Simulation summary

Formula & Case & Theory & Remark & Result \\
\hline
Si–Sb bond rupture of SiH$_{2}$(OH)–SbH$_{2}$, a Si:Sb cluster model, by water-solvated NH$_{2}$O⁻ & with 3 extra explicit water molecules and 1 M etchant, via an associative route & PBE0-D3(BJ)/SMD//B3LYP-D4 & this method missed its lab check & activation free energy at 25 °C (largest rise from the reactants or any earlier minimum) 37.2 kJ/mol; base-10 logarithm of the per-bond Eyring rate in s⁻¹ at 25 °C and an etchant concentration of 1 mol L⁻¹ 6.3 \\
hexafluorobutadiene adsorbed on Si(111), with one Cl on each top Si atom & undissociated, 0.87 molecules/nm² & r²SCAN+rVV10 & - & total Bader charge summed over the adsorbate atoms, net of nuclear charge -0.01 e; vacuum-level change caused by the adsorbate -0.02 eV \\